Calculated properties

Within scalar-relativistic r2SCAN, an isolated pair of neutral Ga and Hf atoms (lowest electronic state found, positive if the Hf end is positive) is found to have a dipole moment at a separation of 0.35 Å of 0.11 D, a dipole moment at a separation of 0.4 Å of 2.16 D, a dipole moment at a separation of 0.45 Å of 2.24 D, a dipole moment at a separation of 0.5 Å of 2.44 D, a dipole moment at a separation of 0.6 Å of 3.10 D and a dipole moment at a separation of 0.7 Å of 4.06 D. gaseous BeI2 was studied in PBE0-D3(BJ), where its dipole moment equals 0.00 D, its energy of the highest-lying occupied molecular orbital equals -8.01 eV, its calculated ε_LUMO − ε_HOMO equals 6.99 eV, its zero-point energy (ZPE) equals 8.5 kJ mol⁻¹, its S° at T = 298 K equals 291 J/(mol K) and its harmonic IR peak position of the most intense band equals 889 1/cm. Within scalar-relativistic r2SCAN, a pair of neutral Al and Se atoms in vacuum (lowest-lying state found, taken as positive with the positive pole at Se) is found to have a dipole moment at a separation of 1.2 Å of -0.13 D, a dipole moment at a separation of 1.3 Å of -0.66 D, a dipole moment at a separation of 1.4 Å of -1.16 D, a dipole moment at a separation of 1.5 Å of -1.59 D, a dipole moment at a separation of 1.6 Å of -1.96 D and a dipole moment at a separation of 1.8 Å of -2.57 D. Within ωB97M-V without VV10//ωB97X-D3(BJ), gaseous Ru(C2H4)(CO) (name: carbonyl(ethylene)ruthenium) (remark: a ground state's spin is unsure) is found to have a dipole moment of 3.75 D. Within ωB97X-D3(BJ), gaseous Hf(CH2)(CH3)Cp2 is found to have a dipole moment of 1.75 D. gaseous IrF was studied in PBE0-D3(BJ) (remark: spin-orbit coupling is treated only roughly), where its dipole moment equals 3.14 D, its energy of the highest-lying occupied molecular orbital equals -6.77 eV, its calculated ε_LUMO − ε_HOMO equals 3.02 eV, its zero-point energy (ZPE) equals 3.8 kJ mol⁻¹, its S° at T = 298 K equals 246 J/(mol K) and its harmonic IR peak position of the most intense band equals 634 1/cm. gaseous Rh(NH2)2Cl(CO)2 was studied in ωB97X-D3(BJ), where its dipole moment equals 3.41 D. gaseous ZnC12H17NO, the monomer of Zn2(C10H12NO)2(Et)2 (C10H12NO has SMILES CC(C)N=c1cccccc1[O-]) (from the crystal with space group P-1, 1 formula unit per primitive cell) was studied in rev-vdW-DF2, where its dipole moment equals 3.34 D.